First-principles data

HgGaAlS4 [I-4] by DFT-r2SCAN → enthalpy of formation -0.83 eV atom⁻¹
Rb3Sc3HfSe8 [R-3m] by r²SCAN+SOC → valence-band spin splitting 0.00 meV, α (VB spin splitting) 0.00 eV Å, conduction band spin-splitting energy 0.00 meV, spin-splitting coefficient α for conduction electrons 0.00 eV Å
CuPt14Ti [P4/mmm, no. 123] by DFT-r2SCAN → DOS(E_F) (with SOC) 1.08 per eV per atom, cohesive energy E_c including the spin-orbit interaction 5.30 eV atom⁻¹
NbRh6Sc [Fm-3m, no. 225] by DFT-r2SCAN → enthalpy of formation -0.62 eV atom⁻¹
Ta4WIr5 [P4/mmm] by DFT-r2SCAN → reflectivity at 450 nm 57 %, reflectivity at 550 nm 51 %, reflectivity at 633 nm 46 %, reflectivity at 650 nm 44 %
La3AgN3 [P4/mmm] by DFT-r2SCAN → mean atomic volume 18.6 Å3/atom
FeMoN2 [P6_3/mmc, no. 194] by DFT-r2SCAN → volume scaling exponent of the magnetic moment 0.31, bulk modulus of elasticity 279 GPa
Mg4Ir2GaSi [P-6m2] by DFT-r2SCAN → K_0 109 GPa
Ca7CuO12Pt2 [C2, no. 5] by DFT-r2SCAN → magnetic moment on the copper atom 0.62 Bohr magnetons
Cl6InPaTl [P-31c, no. 163] by r²SCAN+rVV10 → total magnetic moment per atom 0.11 Bohr magnetons per atom
Cs3K2AuAs2 [R-3m] by DFT-HSE06 → theoretical band gap 1.72 eV
CuRhSb6 [C2/m, no. 12] by r²SCAN+rVV10 → Sb 5p electron count per atom (filled states) 3.3, Sb 5p-band center vs. E_F (occupied states) -3.44 eV
Ac3Al4Si6 [P-3m1, no. 164] by DFT-r2SCAN → intraband plasma frequency 3.94 eV, root-mean-square Fermi velocity 6.57 ×10⁵ m/s, interconnect figure of merit ρλ 22.5 ×10⁻¹⁶ Ω m², plasma frequency along the direction where it is lowest 1.01 eV, highest plasma frequency ω_p in any direction 4.77 eV, resistivity scaling figure of merit ρλ for the best axis 15.5 ×10⁻¹⁶ Ω m²
Cs2Se6UY2 [C2/m, no. 12] by r²SCAN+rVV10 → enthalpy of formation -1.91 eV atom⁻¹
Ba2Ca2OSb2 [I4/mmm, no. 139] by r²SCAN+rVV10 → average Bader charge of Ba 1.30 e, average Bader charge of Ca 1.43 e, average Bader charge of Sb -1.96 e, average Bader charge of O -1.54 e
PbS2 [I4/mcm, no. 140] by r²SCAN shifted to the HSE06 gap → theoretical energy difference ΔE (absorption onset minus band gap) 0.85 eV, direct absorption onset at α = 10 μm⁻¹ 1.85 eV, direct absorption coefficient at 589 nm 14 per μm, photovoltaic efficiency limit of a 0.5 μm film from direct optical transitions 7.7 %